first intermediate in the aqueous cleavage of the Hf-O bond of HfF3-OSi(OH)3 (a cluster model of a silicate of Hf) by HCl, 3 further explicit waters, etchant at 1 mol/L, its parts already together, a path on which the metal first binds the new group; at this point: with the bond whole and a new group other than water on the metal / B3LYP-D4/C-PCM / Hf–O distance to the leaving group 2.037 Å / Hf–Cl distance to the incoming group 2.508 Å / new bond–leaving group bond angle 92 °
fluorinated monoclinic ZrO2(-111), with 18.0 F per nm², reaction ZrBr3* + F* → Zr vacancy + ZrFBr3(g) at a top Zr atom (originally bonded to 6 F; already out on the surface, 6.4 Å from its lattice site), in a rebuilt form of the surface, 1.33 nm² cell / HSE06-D3(BJ)//r²SCAN+rVV10 (remark: not checked against measurements; the surface has many rebuilt forms, and lower ones may exist; the surface is metastable, as it has a lower form) / desorption energy of the volatile etch product 2.61 eV
orthorhombic Sb2Se3 (space group Pnma), selenium-site chlorine (Cl_Se), at the 4c position, 3 × Sb at ⟨d⟩ = 2.76 Å / r²SCAN+rVV10 with HSE06 band edges (remark: a lower state may be missing; this method missed its lab check) / most positive thermodynamically stable charge state 1 e / lowest charge state that is stable -1 e
supported 2-atom Au cluster on hydroxylated m-HfO2(-111) bearing 2.3 terminal and 2.3 bridging OH groups per square nanometre, most favorable stacked or standing-up configuration / r²SCAN+rVV10 / d_min(Au-Au) in the cluster 2.47 Å / shortest distance to a surface O atom 2.10 Å / net atomic charge summed over the cluster, Bader method -0.10 e / net Hirshfeld spin moment of the cluster 0.0 μ_B / energy to detach the cluster from the support with its shape held frozen (positive if bound) 1.91 eV
argutite (GeO2), manganese interstitial defect (Mn_i) / DD-RSH-CAM (remark: a lower state may be missing; less sure for a partly filled d or f shell; the host's gap may be too wide; this method missed its lab check) / (3+/2+) thermodynamic transition level above the valence band edge 2.87 eV / (3+/2+) thermodynamic transition level below the conduction band edge 2.32 eV / (2+/+) thermodynamic transition level above the valence band edge 4.46 eV / (2+/+) thermodynamic transition level below the conduction band edge 0.73 eV
Ru(0001) with no preadsorbed species, band of the Mo-F stretch of F bonded to Mo and Ru (mixed with the skeletal bend at Mo bonded to five F and three Ru; skeletal bend at Ru bonded to F and 9 Ru; the lower in wavenumber of 2 such; one mode per cell) at the reacting site after the step MoF6 → MoF5* + F*, in-plane cell area of 1.0 nm² / rev-vdW-DF2 (remark: the product may have lower forms) / mean bond length ⟨r⟩ of the stretching bonds 2.122 Å
β-Ga2O3 (space group C2/m), Se on O's site, on the O site with 3 Ga neighbours at a mean 1.91 Å, net spin 1 μB at charge +1 and 0 μB at charge 0 / HSE06 + one-dimensional multiphonon theory (remark: one charge is never the lowest (negative U); the host also self-traps holes; from an extrapolated curve; such values missed their lab check badly, and real capture can be far faster) / direct multiphonon hole capture cross-section at room temperature, charge state 0 9.2e-16 cm² / direct multiphonon hole capture cross-section at 150 K, charge state 0 8.2e-16 cm² / direct multiphonon hole capture cross-section at 450 K, charge state 0 1.1e-15 cm² / C_p (300 K, direct multiphonon capture, defect charge q = 0 before capture) 5.5e-09 cm³/s / apparent activation energy E_σ for hole capture at charge 0, from the cross-section near 300 K 0.01 eV
trigonal V2N (space group P-31m), Ta in solid solution, element-rich limits at μ_i = μ_i(pure element) or where a vacancy formation energy reaches zero, other compounds neglected / PBEsol on r²SCAN geometries (remark: not checked against measurements; this route is in doubt) / Q_int (equilibrium, V-rich, from the most stable site) 6.91 eV / Q_int (equilibrium, N-rich, from the most stable site) 8.60 eV
Si(110) with a single hydrogen atom chemisorbed on each first-layer silicon atom, etch step H2O2(g) → H2O (near the surface, with no covalent bond to it) + O (on the site's own Si and its neighbour Si), with the surface's Si-Si parted (the first reaction of H2O2 near the Si-Si back bond of (*Si)(*SiH)2SiF), simulation cell of 1.25 nm² / r²SCAN+rVV10 (remark: a structure isn't fully relaxed) / zero-point contribution to the activation barrier measured from the adsorbed reactant -0.05 eV / zero-point vibrational energy (ZPVE) contribution to the transition state energy relative to isolated reactants 0.00 eV
amorphous HfF4, reaction Hf(OCH3)3* + F* + CH3OH(g) → Hf(OCH3)4* + HF(g) at a top Hf atom (originally bonded to 6 F), 1.39 nm² cell / RPBE//r²SCAN+rVV10 (remark: not checked against measurements; a state may be metastable; one site of one small amorphous model) / reaction energy of the ligand uptake step 1.05 eV
a-Y2Si2O7, one H2 molecule / rev-vdW-DF2 on r²SCAN+rVV10 geometries (remark: not checked against measurements; a learned potential made the glass; in some cells a lower path may be missing) / gas permeation barrier, taken as the maximum insertion energy along the easiest path through the glass with respect to the free gas (median of 5 supercells) 1.45 eV / activation energy for diffusion, from the most stable site to the top of the easiest path through the glass (median of 5 cells) 1.56 eV
amorphous In-Ga-Zn oxide (In:Ga:Zn = 1:3:6), Zn atom (bonded to 5 O; 3.73 Å from the defect) at an O vacancy holding one H (charge -1; as H on metal; the missing O was bonded to 1 In, 1 Ga and 2 Zn; nearest metals Zn at 1.5 Å, Ga at 1.7 Å, Zn at 2.0 Å, In at 2.6 Å and Ga at 3.5 Å) / HSE06 on r²SCAN geometries (remark: such values missed their lab check; a learned potential made the glass; metals trap two of the electrons, and in HSE06 such forms are almost never as stable as charge +1; the sign means little, as η is near 1) / ⁶⁷Zn quadrupolar coupling constant C_Q -5.2 MHz
α-Al2O3 (space group R-3c), Hf on Al's site next to a vacancy of O, charge -2, spin 1/2, about C1 symmetry, nucleus: O with 4 Al at 1.88 to 1.93 Å, 3.38 Å from the atom with the most spin / HSE06 (remark: the sign means little, as η is near 1) / ¹⁷O NQCC 2.11 MHz / quadrupolar asymmetry parameter η_Q 0.97
I-adsorbed Ge(100) (θ = 4.7 I/nm², clean starting surface: p(2×2), buckled dimers), surface area of 1.28 nm² per cell / r²SCAN+rVV10 (remark: this method missed its lab check on level shifts) / HOMO level of the slab's upper half relative to vacuum -5.61 eV / local LUMO energy in the slab's upper half (vacuum level as zero) -4.81 eV
cubic Al3Sc (space group Pm-3m), randomly distributed substitutional Rh on Al sites, concentration 16% on the aluminum sublattice, 12.0 per 100 sites overall / PBEsol / density 4.09 g/cm^3 / volume dilatation referred to a perfect lattice of as many sites (uncertain by no less than 0.5 percentage points) -2.8 %
pristine MgO(100), ordered monolayer of the sulfonic acid C12H26O3S (R-SO3H → RSO3* + H*, R = dodecyl, H* on a surface anion) / rev-vdW-DF2 (remark: not checked against measurements; a small difference, which magnifies errors) / differential reaction energy per molecule from 3.25 to 3.79 molecules/nm² (negative = favorable) -1.1 eV / differential reaction energy per molecule from 3.79 to 4.55 molecules/nm² (negative = favorable) -4.2 eV